ordered LaSn0.25Ge0.75 (space group Cm), -3% biaxial strain in the (010) plane, other dimensions held
functional: TASK
calculated band gap: 0.00 eV